Relaxed structures from a DFT study of the recoil ejection of F from the surface of fluorinated bixbyite In2O3(111), with 3.4 bridging F per nm²

They can include metastable forms, forms that only their symmetry keeps from distorting, and reference structures, such as a clean host or a free molecule. Many lattices were held, and may come from another functional. Learned potentials proposed many of the starting structures, and made any amorphous part.

A slab (12 F, 48 In and 66 O atoms), relaxed in r2SCAN with the first 43 atoms held:
126
Lattice="14.3236 0 0 -7.1618 12.4046 0 0 0 22.6" pbc="T T F"
F 4.151 0.143 2.001
F 12.12 3.526 2
F 5.206 8.733 2
F -0.077 6.39 2.285
F 1.662 9.144 2.285
F -1.592 9.274 2.285
O 3.451 6.006 2.653
O -3.689 6.41 2.653
O 0.231 12.391 2.653
O 8.844 3.03 2.839
O 5.36 3.228 2.839
O 7.274 6.145 2.839
O 10.521 0.148 2.889
O 2.026 3.216 2.889
O 8.93 9.039 2.889
In -1.907 5.341 3.19
In 3.485 8.084 3.189
In -1.586 11.382 3.19
In 3.672 1.929 3.34
In 7.034 1.99 3.258
In 10.812 2.217 3.339
In 9.079 5.097 3.258
In 5.365 5.315 3.258
In 6.994 8.256 3.339
In -0.003 8.269 3.433
In 1.715 5.209 3.535
In -3.512 8.311 3.536
In 1.789 11.287 3.535
In 0.352 2.24 3.654
In -5.401 10.977 3.654
In 5.042 11.591 3.654
O 1.878 0.639 3.798
O 12.827 1.309 3.797
O 6.773 10.455 3.797
O -0.246 4.362 4.107
O 3.502 10.012 4.106
O -3.265 10.432 4.107
O 5.278 0.785 4.202
O 11.001 4.179 4.202
O 5.2 7.438 4.201
O -1.668 7.31 4.318
O 1.661 7.307 4.317
O -0.001 10.191 4.318
O 7.315 2.242 5.343
O 5.44 4.944 5.343
O 8.718 5.217 5.343
O 10.549 1.846 5.556
O 3.481 2.341 5.555
O 7.445 8.213 5.557
O 1.931 4.874 5.725
O -3.91 8.291 5.726
O 1.971 11.643 5.726
O 0.288 2.02 5.845
O -5.562 11.139 5.845
O 5.263 11.647 5.846
In 2.06 0.874 6.178
In 5.423 1.284 6.221
In 12.531 1.349 6.181
In 10.494 4.055 6.22
In 5.559 7.062 6.22
In 6.885 10.179 6.18
In -0.005 4.139 6.332
In -3.58 10.335 6.331
In 3.574 10.332 6.331
In 7.156 4.134 6.396
In 8.756 1.206 6.505
In 3.82 4.212 6.503
In 1.785 6.924 6.49
In 8.897 6.981 6.505
In -2.061 7.394 6.49
In 0.271 10.49 6.49
O -0.294 6.254 6.819
O 1.89 9.024 6.821
O -1.603 9.532 6.819
O -1.929 3.397 6.964
O 5.179 9.038 6.965
O -3.259 12.371 6.962
O 6.876 0.046 7.16
O 10.843 5.932 7.16
O 3.76 6.425 7.159
O 5.596 3.034 7.418
O 8.889 3.331 7.416
O 6.988 6.034 7.418
O 1.663 0.974 8.331
O 12.649 0.957 8.335
O 7.171 10.476 8.333
O 9.12 0.849 8.516
O 3.332 4.08 8.514
O 9.026 7.476 8.515
O 0.252 3.928 8.559
O -3.889 10.218 8.56
O 3.631 10.661 8.559
O 1.489 6.97 8.869
O -1.872 7.63 8.867
O 0.38 10.211 8.868
In -0.351 6.034 9.022
In 2.11 9.087 9.025
In -1.764 9.691 9.021
In -1.71 3.058 9.149
In 5.367 9.398 9.15
In -3.663 12.354 9.148
In 0 0 9.198
In 7.328 0.008 9.374
In 3.503 6.053 9.375
In 10.649 6.344 9.374
In 10.84 0.178 9.499
In 1.893 2.926 9.5
In 8.961 2.958 9.51
In 5.237 3.161 9.512
In 7.277 6.283 9.511
In 8.748 9.3 9.498
O -2.017 5.056 9.812
O 3.792 8.132 9.814
O -1.778 11.624 9.811
O 7.052 2.115 9.931
O 8.964 5.052 9.931
O 5.462 5.238 9.932
O 3.662 1.842 10.071
O 10.893 2.252 10.071
O 6.925 8.309 10.072
F 0.058 1.88 10.384
F -5.558 11.425 10.381
F 5.51 11.503 10.381
F 2.173 4.757 10.702
F -4.126 8.145 10.701
F 1.957 11.904 10.701
